Simulation summary

Within MACE-MPA-0 (machine-learned potential), Pd at the Pt position in Pt-Ag compound PtAg3 [Pm-3m] (1/8 substitution) is found to have a substitution energy of -0.24 eV.

Zn at the In position in Hf-Ti-In compound HfTi2In [P4/mmm] (1/8 substitution) was studied in HSE06 hybrid DFT, where its substitution energy equals 0.40 eV.

Fe at the Pd position in Sc-Pd-Ag compound Sc2Pd2Ag [P4/mbm] (1/12 substitution) was studied in HSE06 hybrid DFT (remark: doubtful), where its substitution energy equals 3.54 eV.

S at the Se position in Zn2OSe [I-42d] (1/8 substitution) was studied in DFT (PBEsol), where its substitution energy equals -0.36 eV.

Si substituting for Bi in Sc4BBi2 [I4/mmm] (1 in 10) was studied in DFT (PBEsol), where its substitution energy equals 0.41 eV.

Within DFT (PBEsol), Al at the Co position in Zr-Co-Zn compound ZrCo2Zn [Fm-3m] (1/16 substitution) is found to have a substitution energy of 0.67 eV.

Within HSE06 hybrid DFT, Sn substituting for Mg in Mg2WRh3 [P4/mmm] (1 in 8) is found to have a substitution energy of -0.90 eV.

Te at the Se position (site 1 of 3) in Cr7Se8 (chromium selenide) [C2/m] (1/16 substitution) was studied in r2SCAN meta-GGA (remark: doubtful: it includes the strain energy of another functional's geometry), where its substitution energy equals 1.22 eV.

Ag at the Au position in V-Au compound V5Au [Cmmm] (1/4 substitution) was studied in r2SCAN+SOC, where its substitution energy equals 1.35 eV.

Within DFT (PBEsol), Hf substituting for Zr in ScZr3O [R-3m] (1 in 21) is found to have a substitution energy of 0.17 eV.

Within optB88-vdW, N substituting for O in SrLa2AlO [P2/m] (1 in 6) (remark: doubtful: it includes the strain energy of another functional's geometry) is found to have a substitution energy of 2.67 eV.

Within rVV10, I at the Se position (next to 1 Sn and 2 V) in VSnS2Se2 [Cm] (1/12 substitution) is found to have a substitution energy of -1.02 eV.